AFQMC on the volume (against r2SCAN) gives zinkosite (zinc sulfate) a volume correction ΔV/V from AFQMC of 0.0 %. HSE06 hybrid DFT predicts that copper iron oxide (CuFeO₃) (R3̄, rhombohedral) has a computed smallest valence-to-conduction band separation at the same k-point of 1.60 eV. r2SCAN+rVV10 gives praseodymium europium telluride (PrEuTe₂) (R3̄m, rhombohedral) a density ρ of 6.87 g/cm³, a signed distance to the hull of all other phases (positive above) of -2 meV per atom and a DOS at the Fermi level of 0.45 per eV per atom. HSE06 hybrid DFT gives sodium thallium fluoride (NaTl₃F₆) (Fm3̄m, cubic) a computed electronic band gap of 4.9 eV. r2SCAN meta-GGA gives LiNbO3-type magnesium metastannate a density ρ of 5.71 g/cm³, a signed distance to the hull of all other phases (positive above) of 5 meV per atom and an energy of cohesion of 4.99 eV per atom. HSE06 hybrid DFT predicts that yttrium indium telluride (YInTe₂) (R3̄m, rhombohedral) has a computed electronic band gap of 0.2 eV. r2SCAN, under hydrostatic pressure gives vanadium manganese phosphide (VMn₃P₄) (Pm, monoclinic) a bulk modulus from hydrostatic compression of 44 GPa. derived from VASP (r2SCAN) and from the RPA on formation and cohesion (on r2SCAN's orbitals) predicts that titanium silicon carbide MAX phase has a formation energy difference (RPA − DFT) of 0.068 eV per atom. r2SCAN, with a core hole gives potassium tritelluride (Pnma, orthorhombic) (element: Te) an average Te 3d5/2 binding energy (core-hole method) of 572.41 eV and a range of Te 3d5/2 core-level binding energies across sites of 1.08 eV. r2SCAN meta-GGA predicts that YAgHg2F8 (I422) has a density ρ of 7.23 g/cm³, a signed distance to the hull of all other phases (positive above) of 24 meV per atom and an energy of cohesion of 3.72 eV per atom. r2SCAN meta-GGA predicts that Ge₂Sc₇Te₂ (Imm2, orthorhombic) has a density ρ of 4.81 g/cm³, a signed distance to the hull of all other phases (positive above) of 41 meV per atom, an energy of cohesion of 4.59 eV per atom and a DOS at the Fermi level of 0.57 per eV per atom. DFT (PBEsol) gives YGe3 (Cmcm) a K_0 of 83 GPa. r2SCAN meta-GGA predicts that silver magnesium tin selenide (Ag₂MgSnSe₄) (P4̄2m, tetragonal) has a heat of formation of -0.6 eV per atom. r2SCAN+rVV10 gives N₇Si₄SrY (P6₃mc, hexagonal) a heat of formation of -1.5 eV per atom. r2SCAN meta-GGA gives ScCo (Pm-3m) a density ρ of 5.58 g/cm³, a signed distance to the hull of all other phases (positive above) of -78 meV per atom, an energy of cohesion of 4.67 eV per atom and a DOS at the Fermi level of 0.29 per eV per atom. a fit to the RPA's screening (on r2SCAN's bands) predicts that chalcopyrite-type LiN₂P has a range-separation parameter of the model dielectric function of 1.43 Å⁻¹.